r2SCAN+rVV10 gives the ligand transfer F* + Htfac → tfac* + HF (tfac = trifluoroacetylacetonate), which hands tfac to a top Zn atom (originally bonded to 4 F and 1 O) on fluorinated wz-ZnO(10-10), 11.9 F nm⁻² (in-plane supercell area: 1.34 nm2) (remark: the surface is metastable, as it has a lower form) an interatomic O-Zn distance in the activated complex (bond made by the reaction) of 1.92 angstrom, an interatomic H-F distance in the activated complex (bond made by the reaction) of 1.28 angstrom, a H-O separation at the saddle point (bond broken in the reaction) of 1.08 angstrom, a F-Zn distance at the transition state, a bond that the reaction breaks, shorter of two of 1.94 angstrom, a F-Zn distance at the transition state, a bond that the reaction breaks, longer of two of 2.52 angstrom and a ν_imag of the transition state (lower bound) of 60 cm⁻¹.